Calculated properties

- HfTi4Ru3 (Im-3m, no. 229): r²SCAN ΔHf -0.46 eV atom⁻¹
- NaTlSe (Pnma, no. 62): r²SCAN ΔHf -0.83 eV atom⁻¹
- BaB2Se4 (Cccm): r²SCAN ΔHf -0.85 eV atom⁻¹
- RbMoO3F (P2/m): LDA ΔHf -2.50 eV atom⁻¹
- GaGeS (R-3m, no. 166): HSE06+D3 ΔHf -0.46 eV atom⁻¹
- ReTc3 (P-6m2, no. 187): r²SCAN ΔHf 0.00 eV atom⁻¹
- RbZn2PPo (I4mm): r²SCAN ΔHf -0.53 eV atom⁻¹
- NaHgPb (P-6m2): r²SCAN ΔHf -0.20 eV atom⁻¹
- SrCaZnBiAs (Cmc21): HSE06 ΔHf -0.94 eV atom⁻¹
- Ni2HfTe2 (P-3m1, no. 164): PBE ΔHf -0.47 eV atom⁻¹
- PtCuBi (F-43m, no. 216): r²SCAN+rVV10 ΔHf -0.02 eV atom⁻¹
- Pd3TlPbS2 (R-3m, no. 166): r²SCAN ΔHf -0.46 eV atom⁻¹
- Cs2Pb2O3 (R-3m, no. 166): r²SCAN+rVV10 ΔHf -1.42 eV atom⁻¹
- Lu3Ir2Ge3 (Cmcm, no. 63): r²SCAN ΔHf -0.98 eV atom⁻¹
- K2ZnCH6 (Pnma): r²SCAN ΔHf -0.26 eV atom⁻¹
- K2PtZnO (I4mm): r²SCAN ΔHf -0.50 eV atom⁻¹
- KCu2TaS4 (Ama2, no. 40): r²SCAN ΔHf -1.01 eV atom⁻¹
- BaAg3CuS3 (Cmcm, no. 63): r²SCAN ΔHf -0.76 eV atom⁻¹
- Sb2TeSe2 (R-3m, no. 166): r²SCAN+D4 ΔHf -0.19 eV atom⁻¹
- Hg2TaOF5 (P-1, no. 2): r²SCAN+D4 ΔHf -2.55 eV atom⁻¹
- TiFeSi (P-62m): r²SCAN ΔHf -0.65 eV atom⁻¹
- antimony trifluoride (Ama2, no. 40): HSE06+D3 ΔHf -2.36 eV atom⁻¹ [experiment: formation enthalpy -915.5 kJ/mol (orthorhombic, 298 K)]
- Pt4SeS3 (I-42m): r²SCAN ΔHf -0.49 eV atom⁻¹
- Mg5CdTe2O12 (P31): r²SCAN ΔHf -2.15 eV atom⁻¹